Calculated properties

compound, space group, functional, calculated direct band gap [eV], calculated band gap with SOC [eV]
orthorhombic CuLuS3Sr, "Cmcm, no. 63", hybrid DFT (HSE06), 2.49, 2.26